First-principles data

bixbyite Y2O3, V_{O}-Si_{Y} pair, charge +2, spin 1/2, on the Y site with 6 O at a mean 2.28 Å, about C1 symmetry, nucleus: Y with 5 O at 2.20 to 2.51 Å, 4.01 Å from the atom with the most spin; HSE (remark: hardly checked against measurements for such a metal; the orbital term is left out, and may be large; the isotropic part lacks core polarization); ⁸⁹Y isotropic hyperfine coupling constant -63.8 MHz; A_dip(⁸⁹Y) (A∥ = A_iso + 2A_dip) -5.43 MHz
A-La2O3, Y_{La}-Sr_{La} pair, charge 0, spin 1/2, about C1 symmetry, nucleus: Y with 6 O at 2.21 to 2.47 Å, part of the defect, 2.42 Å from the atom with the most spin; HSE (remark: a lower, rearranged state exists; the isotropic part lacks core polarization); ⁸⁹Y isotropic hyperfine coupling constant 10.7 MHz; A_dip(⁸⁹Y) (A∥ = A_iso + 2A_dip) 0.29 MHz
α-quartz GeO2, Y_{Ge}-N_{O} pair, charge 0, spin 1, about C1 symmetry, nucleus: Y with 5 O at 2.04 to 2.84 Å and 1 N at 2.56 Å, part of the defect, 2.56 Å from the atom with the most spin; DD-PBE0 on HSE06 geometries (remark: the isotropic part lacks core polarization); ⁸⁹Y isotropic hyperfine coupling constant 1.05 MHz; A_dip(⁸⁹Y) (A∥ = A_iso + 2A_dip) -0.23 MHz
diamond-cubic Ge in Fd-3m, Y on Ge's site, at the measured lattice, charge 0, spin 1/2, about C3v symmetry, nucleus: Y with 10 Ge at 2.69 to 3.58 Å, part of the defect, 3.58 Å from the atom with the most spin; r2SCAN on HSE06 geometries (remark: this charge is never the stable one; probably depends on the cell's size; sensitive to the k-mesh; the isotropic part lacks core polarization); ⁸⁹Y isotropic hyperfine coupling constant -48.2 MHz; A_dip(⁸⁹Y) (A∥ = A_iso + 2A_dip) -1.12 MHz
monoclinic ZrO2 in No. 14, Y_{Zr}-Ti_{Zr} pair, charge 0, spin 1/2, about C1 symmetry, nucleus: Y with 7 O at 2.16 to 2.47 Å, part of the defect, 4.61 Å from the atom with the most spin; r2SCAN on HSE06 geometries (remark: a lower, rearranged state exists; the isotropic part lacks core polarization); ⁸⁹Y isotropic hyperfine coupling constant -5.44 MHz; A_dip(⁸⁹Y) (A∥ = A_iso + 2A_dip) -1.33 MHz
HfO2 in Pca21, La on Hf's site next to Y on Hf's site, charge -1, spin 1/2, about C1 symmetry, nucleus: Y with 7 O at 2.14 to 2.40 Å, part of the defect, 2.23 Å from the atom with the most spin; r2SCAN on HSE06 geometries (remark: this charge is never the stable one; the electron may be partly the host's own; the isotropic part lacks core polarization); ⁸⁹Y isotropic hyperfine coupling constant 6.06 MHz; A_dip(⁸⁹Y) (A∥ = A_iso + 2A_dip) -0.55 MHz